Computed values

At the HSE12 level, the (010) surface plane of LuH2O2Cl (space group P2_1/m) (5.2 Å film) shows an E_vac − E_CBM of 2.4 eV.

At the HSE06+D3 level, a freestanding sheet of Hf5SSe8Te (space group Cm) (2 layers) shows an E_vac − E_CBM of 4.8 eV.

At the r2SCAN level, the (11-20) surface plane of KLaS2 (space group R-3m) (12.7 Å film) shows an E_vac − E_CBM of 1.9 eV.

At the HSE06 level, the (100) surface of In2PAs (space group Pmn21) (10.6 Å film) shows an E_vac − E_CBM of 3.9 eV.